Calculated properties

compound; symmetry; system; method; mean distance to the nearest neighbour [Å]; mean distance from the Ti site to its 6 nearest neighbours [Å]
cubic CaTiO3; Pm-3m; constrained to the CaZrO3 lattice; r2SCAN; 2.226; 2.056